Computed values

HSE06 gives Au substituting for Pd (12-fold site) in HfPd5Al [P4/mmm] (1 in 20) a density of states N(E) averaged over approximately EF ± 0.4 eV of 0.135 states/eV per atom.

r2SCAN predicts that tetragonal TiV3Mo8 [P-4m2, tetragonal] has a density of states N(E) averaged over approximately EF ± 0.4 eV of 0.930 states/eV per atom, a spin polarization P close to the Fermi level of 31.21 % and a highest spin magnetic moment among all atomic sites of 1.262 μB.

HSE06 gives the Ge_Pd defect in tetragonal TiPd2 [I4/mmm, tetragonal] (1 out of 18) a density of states N(E) averaged over approximately EF ± 0.4 eV of 0.354 states/eV per atom.

HSE06 predicts that MgRhGa [P31m] has a density of states N(E) averaged over approximately EF ± 0.4 eV of 0.303 states/eV per atom.

SCAN gives cubic RuRh7 [Fm-3m, cubic] a density of states N(E) averaged over approximately EF ± 0.4 eV of 1.238 states/eV per atom.

r2SCAN gives the H_i^0 defect in tetragonal La5Zn3 [P4/mmm, tetragonal] (periodic cell with 32 atoms) a density of states N(E) averaged over approximately EF ± 0.4 eV of 0.983 states/eV per atom.

r2SCAN+SOC gives the Ge_C defect in Ti3AlC2 MAX phase (1 out of 16) a density of states N(E) averaged over approximately EF ± 0.4 eV of 0.312 states/eV per atom.

r2SCAN gives the C_i^0 defect in tetragonal AgSn2 [I4/mmm, tetragonal] (periodic cell with 27 atoms) a density of states N(E) averaged over approximately EF ± 0.4 eV of 0.382 states/eV per atom.

HSE06 predicts that Al substituting for Sn in Pd9CuSn2 [P4/mmm] (1 in 4) has a density of states N(E) averaged over approximately EF ± 0.4 eV of 0.523 states/eV per atom.

PBEsol predicts that Sb substituting for P in LaRhP [I41md] (1 in 10) has a density of states N(E) averaged over approximately EF ± 0.4 eV of 0.581 states/eV per atom.

OFR2 gives the V_Zn^0 defect (next to 3 Zn) in orthorhombic Y2PtZn3 [Pmm2, orthorhombic] (periodic cell with 24 atoms) a density of states N(E) averaged over approximately EF ± 0.4 eV of 0.667 states/eV per atom.

r2SCAN gives the Pb_Sn defect in hexagonal Ti2SnN [P6_3/mmc, hexagonal] (1 out of 8) a density of states N(E) averaged over approximately EF ± 0.4 eV of 0.623 states/eV per atom.